Calculations on Ti5CrMn6 (Immm, no. 71) (keeping the V5CrMn6 lattice) with PBEsol yield a density of states within about 0.4 eV of the Fermi level of 0.819 states/eV per atom.